{"formula": "a-SiO₂ with an OH site density of 4.1 sites/nm²", "case": "reaction O-H* + Ru(tmm)(CO)3 → O-Ru(CO)3(tmm·H)* (Ru(tmm)(CO)3 = tricarbonyl(trimethylenemethane)ruthenium) at a full inhibitor layer of pivalic acid (bound by tBuCOOH + OH* → C5H9O2* + H2O; 2.8 per nm²), 1.45 nm² cell, gas at 10 Pa", "xc": "transition-state theory on r2SCAN+rVV10", "remark": "not checked against measurements; one patch of a glass that a learned potential made; the slab has a lower form; with estimated vibrations", "log10 of the attempt frequency for reaction from the adsorbed state in s⁻¹ at 250 °C": 11.9, "log10 of the forward rate constant from the adsorbed state (s⁻¹) at 250 °C": -9.9}
{"formula": "amorphous Si₃N₄ film surface with NH₂ and NH site densities of 4.3 and 4.3 nm⁻², respectively", "case": "reaction [C5H7O2]* + MoCp2H2 → H* + [C5H7O2]MoH(C5H5)2 (MoCp2H2 = bis(cyclopentadienyl)dihydridomolybdenum) at a full inhibitor layer of acetylacetone (enol) (bound by Hacac + NH2* → C5H7O2* + NH3; 3.4 per nm²), less one molecule per cell,, 1.16 nm² cell, gas at 10 Pa", "xc": "transition-state theory on r2SCAN+rVV10", "remark": "not checked against measurements; a higher saddle may lie on the way; a spectator ligand has slipped on or left its metal; an unconfirmed saddle; its edge-sharing tetrahedra may be unusually reactive; one patch of a glass that a learned potential made; the slab has a lower form; with estimated vibrations", "log10 of the attempt frequency for reaction from the adsorbed state in s⁻¹ at 250 °C": 11.5, "log10 of the forward rate constant from the adsorbed state (s⁻¹) at 250 °C": -32.8}
{"formula": "bare Ru(0001)", "case": "reaction HfCp(NMe2)3 → Hf(C5H5)(NMe2)2* + NMe2* (HfCp(NMe2)3 = (cyclopentadienyl)tris(dimethylamido)hafnium) at a full inhibitor layer of 3-hexyne (bound by hexyne → C6H9* + ½ H2; 3.2 per nm²), 1.57 nm² cell, gas at 10 Pa", "xc": "transition-state theory on r2SCAN+rVV10", "remark": "not checked against measurements; from a constrained structure, not a true saddle; the inhibitors move aside, over an unknown barrier; with estimated vibrations", "log10 of the attempt frequency for reaction from the adsorbed state in s⁻¹ at 250 °C": 8.4, "log10 of the forward rate constant from the adsorbed state (s⁻¹) at 250 °C": -24.8}
{"formula": "clean Cu(111) surface", "case": "reaction HfCp(NMe2)3 → Hf(C5H5)(NMe2)2* + NMe2* (HfCp(NMe2)3 = (cyclopentadienyl)tris(dimethylamido)hafnium) at a full inhibitor layer of butylphosphonic acid (bound by BuPO3H2 → PC4H10O3* + ½ H2; 5.4 per nm²), 1.48 nm² cell, gas at 10 Pa", "xc": "transition-state theory on r2SCAN+rVV10", "remark": "not checked against measurements; a surface atom is drawn up, over an unknown barrier; from a constrained structure, not a true saddle; its electronic state is in doubt; the inhibitors move aside, over an unknown barrier; with estimated vibrations", "log10 of the attempt frequency for reaction from the adsorbed state in s⁻¹ at 250 °C": 9.8, "log10 of the forward rate constant from the adsorbed state (s⁻¹) at 250 °C": -27.0}
{"formula": "clean TiN(100) surface", "case": "reaction Ru(C6H6)(chd) → Ru(chd)* + C6H6* (Ru(C6H6)(chd) = (benzene)(1,3-cyclohexadiene)ruthenium) at a full inhibitor layer of acetylacetone (enol) (bound by Hacac → C5H7O2* + ½ H2; 3.4 per nm²), 1.78 nm² cell, gas at 10 Pa", "xc": "transition-state theory on r2SCAN+rVV10", "remark": "not checked against measurements; a structure isn't fully relaxed; a surface atom is drawn up, over an unknown barrier; from a constrained structure, not a true saddle; its electronic state is in doubt; with estimated vibrations", "log10 of the attempt frequency for reaction from the adsorbed state in s⁻¹ at 250 °C": 13.0, "log10 of the forward rate constant from the adsorbed state (s⁻¹) at 250 °C": -43.3}
{"formula": "clean Mo(110) surface", "case": "reaction Mo(CO)6 → Mo(CO)5* + CO* at a full inhibitor layer of butanal (bound by butanal → C4H7O* + ½ H2; 5.9 per nm²), 1.54 nm² cell, gas at 10 Pa", "xc": "transition-state theory on r2SCAN+rVV10", "remark": "not checked against measurements; from a constrained structure, not a true saddle; with estimated vibrations", "log10 of the attempt frequency for reaction from the adsorbed state in s⁻¹ at 250 °C": 9.0, "log10 of the forward rate constant from the adsorbed state (s⁻¹) at 250 °C": -36.3}
{"formula": "a-Al₂O₃ with an OH site density of 7.2 sites/nm²", "case": "reaction MoOF4 → MoOF3* + F* at a full inhibitor layer of acetic acid (bound by AcOH + OH* → C2H3O2* + H2O; 5.4 per nm²), 1.11 nm² cell, gas at 10 Pa", "xc": "transition-state theory on r2SCAN+rVV10", "remark": "not checked against measurements; an unconfirmed saddle; one patch of a glass that a learned potential made; the reference layer relaxed to a lower form; the slab has a lower form; with estimated vibrations", "log10 of the attempt frequency for reaction from the adsorbed state in s⁻¹ at 400 °C": 13.2}
{"formula": "clean W(110) surface", "case": "reaction [C5H14NSi]* + HfCp2Cl2 → Cl* + [C5H14NSi]Hf(C5H5)2Cl* (HfCp2Cl2 = dichlorobis(cyclopentadienyl)hafnium) at a full inhibitor layer of (dimethylamino)trimethylsilane (bound by SiMe3(NMe2) → SiC5H14N* + ½ H2; 2.0 per nm²), 1.48 nm² cell, gas at 10 Pa", "xc": "transition-state theory on r2SCAN+rVV10", "remark": "not checked against measurements; the top may be a constrained point on the way into the layer; with estimated vibrations", "log10 of the attempt frequency for reaction from the adsorbed state in s⁻¹ at 250 °C": 12.0, "log10 of the forward rate constant from the adsorbed state (s⁻¹) at 250 °C": -0.3}